Computed values

VNiB (Pnma)
functional: r2SCAN, with faces that a learned potential relaxed and DFT didn't
nanoparticle formation energy ΔEf at a size of 5 nm, using slab models relaxed only with a machine-learned interatomic potential: -0.328 eV per atom

Pb2PtSn3O12 (Cmmm)
functional: r2SCAN+rVV10
mean atomic volume: 12.4 Å³ per atom